Simulation summary

At the LDA on PBEsol geometries level, randomly placed F atoms on Rh sites in Rh (Fm-3m) (2.9 per 100 lattice sites) (remark: many defects may have changed form on relaxing) shows a density of states at the Fermi level of 1.2 states/(eV atom).